Simulation summary

Ta(CH3C(CH2)CH3)Cl4* dissociation to TaCl4* and CH3C(CH2)CH3* on Al-terminated Al3Ta(110)
functional: rev-vdW-DF2
remark: this method missed its lab check
activation energy (Ea) relative to the adsorbed reactant state: 0.33 eV

ordered Hf0.5Zr0.5O2 (space group No. 7), Pt substitutional on Hf, alloy with ordered site occupancies, energetically preferred defect structure taken separately for each charge
functional: DD-r2SCAN
remark: the supercell may bias an open shell's anisotropy; not checked against measurements
lowest eigenvalue of the elastic dipole tensor in charge state -1, with the Fermi level at the VBM (positive for lattice expansion): -3.1 eV
intermediate principal value of the elastic dipole tensor (positive = expansive) for charge state -1, Fermi level at the VBM: 1.3 eV
P1 in the -1 charge state for EF = Ev (elastic dipole principal values ordered P1 ≥ P2 ≥ P3, positive for dilatation of the crystal): 8.7 eV

an N dangling bond (backed by two Si) with added H near the interface of SiO2 on Si3N4, 2.9 Å into the amorphous Si3N4 from interface 2
functional: HISS
remark: one site in one model; a lower structure may be missing; not checked against measurements
passivation reaction energy at the midgap Fermi level of amorphous Si3N4, chemical potential set by H2 molecules (negative if exothermic): -1.93 eV

H-covered Si0.5Ge0.5(100) surface (2×1, 1 H on each dimer atom), etch step (*Ge)(*GeH)(*Si)Si(OH) + H2O(g) → (*GeH)(*Si)Si(OH)2 + *GeH (H2O breaking the Si-Ge back bond), 1.22 nm² surface cell, reaction at Si breaking its 2.40 Å bond, initial-state bond distances 1.66 Å (O), 2.36 Å (Si), 2.40 Å (Ge) and 2.47 Å (Ge)
functional: transition-state theory on HSE06-D3(BJ)//r2SCAN+rVV10
remark: r2SCAN+rVV10 missed its lab check on barriers; one random arrangement of the alloy
log10(r/s⁻¹) for barrier crossing per vacant site from the gas at 1 Torr and 25 °C: -16.4
log10(r/s⁻¹) for barrier crossing per vacant site from the gas at 1 Torr and 250 °C: -8.7
log10(r/s⁻¹) for barrier crossing per vacant site from the gas at 1 Torr and 600 °C: -4.5
log₁₀ of the surface reaction rate constant k (s⁻¹) from the adsorbed state at 25 °C: -14.2
log₁₀ of the surface reaction rate constant k (s⁻¹) from the adsorbed state at 250 °C: -3.4
log₁₀ of the surface reaction rate constant k (s⁻¹) from the adsorbed state at 600 °C: 2.3

amorphous SiO2 with 4.1 OH per nm², F atom (bonded to Si of the surface; one of 2 alike) of reacted NF3 (split into FNO (with O from the slab, with no bond to the surface) and 2 × F (on Si)), coverage 0.69 per nm²
functional: r2SCAN on r2SCAN+rVV10 geometries
remark: one small patch, and a learned potential made the glass; the surface is metastable, as it has a lower form; other products may be lower
Bader charge on F in the ground state: -0.84 e
QTAIM charge of F in the presence of the core hole, including the hole's charge: 0.00 e
extra electrons in the adsorbate's Bader volumes with the core hole relative to the ground state (overestimate of charge transfer): 0.18
spread of the F 1s initial-state shifts across like atoms (highest minus lowest): 0.10 eV

reduced-density amorphous InGaZnO4 (ρ = 4.75 g cm⁻³), O atom (bonded to 1 In and 2 Ga at 1.84 to 2.08 Å), pristine, quenched model 6
functional: LAK on r2SCAN geometries
remark: such values missed their lab check; a learned potential made the glass
oxygen-17 quadrupolar coupling C_Q: 5.28 MHz

Si–N bond cleavage by aqueous HF2⁻ in the silicon nitride cluster model SiF3-NHSiH3, associative pathway, 3 additional explicit waters, etchant concentration 1 mol/L
functional: ωB97M-V/SMD//B3LYP-D4
remark: this method missed its lab check
ΔG(separated reactants → reactant complex) at 25 °C: 22.6 kJ mol⁻¹
ΔG for forming the first intermediate, an adduct, from the separate reactants at 25 °C: -20.7 kJ mol⁻¹
ΔG of the second intermediate vs. separated reactants (adduct, 25 °C): -7.5 kJ mol⁻¹
free-energy change at 25 °C on going from the isolated reactants to the third transition state (formation of the Si-O bond): -3.2 kJ mol⁻¹
G(INT3, adduct) − G(separated reactants) at 25 °C: -54.9 kJ mol⁻¹
free-energy change at 25 °C on going from the separated reactants to the fourth transition state (in which Si–N breaks and H is transferred): -30.6 kJ mol⁻¹

wurtzite-structure GaN containing 16.7 at.% calcium and 8.33 at.% tantalum relative to total cations, relaxed lattice parameters and positions (zero stress), one Ga36Ca8Ta4N48 SQS, no configurational averaging
functional: LDA
remark: not checked against measurements
unit-cell edge length a: 3.273 Å
lattice constant c: 5.231 Å

gaseous Nb(vinyl)F4⁺, doublet, cation of: tetrafluoro(vinyl)niobium
functional: ωB97X-D3(BJ)
net atomic charge of niobium in the Hirshfeld scheme: 1.26 e
total Hirshfeld charge on the vinyl (C2H3) moiety: 0.36 e
per-atom F Hirshfeld charge: -0.15 e
Hirshfeld Nα − Nβ for the Nb atom: 0.09
Hirshfeld spin on the vinyl (C2H3) fragment: 0.87
Hirshfeld atomic spin population of each F: 0.01

gas-phase dissociative ionization e⁻ + GaH2(OtBu) → GaH(OtBu)⁺ + H + 2 e⁻
functional: CCSD(T)//ωB97X-D3(BJ)
remark: not checked against measurements
thermochemical threshold Eth(0 K): 10.09 eV

amorphous InGaO_x (In/Ga = 1/5), O atom (bonded to 2 In and 2 Ga; 3.91 Å from the defect) at interstitial H (charge -1; as H on metal; nearest metals Ga at 1.6 Å, Ga at 2.0 Å, Ga at 2.4 Å, In at 3.1 Å and Ga at 3.2 Å)
functional: HSE06 on r2SCAN geometries
remark: such values missed their lab check; a learned potential made the glass; usually not the lowest form at this charge; the sign means little, as η is near 1
oxygen-17 quadrupolar coupling C_Q: 3.05 MHz

amorphous Al2O3 with 7.2 F per nm², reaction AlCl* + F* + HCl(g) → AlCl2* + HF(g) at a top Al atom (originally bonded to 2 O and 2 F), 1.11 nm² cell
functional: rev-vdW-DF2//r2SCAN+rVV10
remark: not checked against measurements; a state may be metastable; one patch of a glass that a learned potential made; the surface is metastable, as it has a lower form
ΔE of ligand uptake: 0.32 eV